ordered Cd0.8Zn0.2Se (R3m)
functional: Stillinger-Weber (force field)
lowest q = 0 optical phonon frequency ν_opt (minus sign if imaginary): 37.88 cm-1

Ti5Mn4Fe (P4/mmm)
functional: DFT-PBEsol
lowest q = 0 optical phonon frequency ν_opt (minus sign if imaginary): 59.04 cm-1

TaMoN (R3m)
functional: DFT-PBEsol
lowest q = 0 optical phonon frequency ν_opt (minus sign if imaginary): 109.7 cm-1

Pt4Pd5Zn4 (I4/m)
functional: PET-OMat-S (machine-learned potential)
lowest q = 0 optical phonon frequency ν_opt (minus sign if imaginary): 46.65 cm-1

Cu5Zn2Al (I4/mmm)
functional: PET-MAD-S 1.6 (machine-learned potential)
lowest q = 0 optical phonon frequency ν_opt (minus sign if imaginary): 131.1 cm-1

Ta2VRu5 (Pbam)
functional: DFT-PBEsol
lowest q = 0 optical phonon frequency ν_opt (minus sign if imaginary): 64.34 cm-1

Pb4SSe2Te (C2/m)
functional: DFT-PBEsol
lowest q = 0 optical phonon frequency ν_opt (minus sign if imaginary): 33.13 cm-1

LiMgH3 (R-3)
functional: PET-OMat-S+D3(BJ) (machine-learned potential)
lowest q = 0 optical phonon frequency ν_opt (minus sign if imaginary): 216.6 cm-1

V4CrCo (P4/mmm)
functional: PET-OMat-S (machine-learned potential)
lowest q = 0 optical phonon frequency ν_opt (minus sign if imaginary): 112.0 cm-1

In5N2PAs2 (Imm2)
functional: DFT-PBEsol
lowest q = 0 optical phonon frequency ν_opt (minus sign if imaginary): 45.35 cm-1

Ta2Pd4Au3 (C2/m)
functional: MACE-MPA-0 (machine-learned potential)
lowest q = 0 optical phonon frequency ν_opt (minus sign if imaginary): 71.69 cm-1

YSc4 (I4/m)
functional: PET-OMAD-S (machine-learned potential)
lowest q = 0 optical phonon frequency ν_opt (minus sign if imaginary): 121.2 cm-1

Hf2Co6B (Fm-3m)
functional: PET-OMat-S (machine-learned potential)
lowest q = 0 optical phonon frequency ν_opt (minus sign if imaginary): 90.10 cm-1

La4Y4Sc (I4/mmm)
functional: vdW-DF
lowest q = 0 optical phonon frequency ν_opt (minus sign if imaginary): 63.94 cm-1

Cd4HgS4Te (Cm)
functional: Stillinger-Weber (force field)
lowest q = 0 optical phonon frequency ν_opt (minus sign if imaginary): 57.17 cm-1

W4C3 (R-3m)
functional: PET-OMat-S (machine-learned potential)
lowest q = 0 optical phonon frequency ν_opt (minus sign if imaginary): 78.57 cm-1

Co3Pt5 (P4/mmm)
functional: MEAM (force field)
lowest q = 0 optical phonon frequency ν_opt (minus sign if imaginary): 53.33 cm-1

RhPd2In6 (P-3m1)
functional: DFT-PBEsol
lowest q = 0 optical phonon frequency ν_opt (minus sign if imaginary): 41.56 cm-1

VB3 (C2/m)
functional: DFT-PBEsol
lowest q = 0 optical phonon frequency ν_opt (minus sign if imaginary): 332.0 cm-1

Sn3TeSe3 (P21/m)
functional: DFT-PBEsol
lowest q = 0 optical phonon frequency ν_opt (minus sign if imaginary): 27.80 cm-1

NbSn2PtS8 (P2/m)
functional: rVV10
lowest q = 0 optical phonon frequency ν_opt (minus sign if imaginary): -70.23 cm-1

ordered SnS0.2Se0.8 (I4/mmm)
functional: DFT-PBEsol
lowest q = 0 optical phonon frequency ν_opt (minus sign if imaginary): -41.39 cm-1

Sc6MoAs2 (P-62m)
functional: PET-OMAD-S (machine-learned potential)
lowest q = 0 optical phonon frequency ν_opt (minus sign if imaginary): 87.43 cm-1

Y2ScGe2 (P4/mbm)
functional: DFT-PBEsol
lowest q = 0 optical phonon frequency ν_opt (minus sign if imaginary): 98.18 cm-1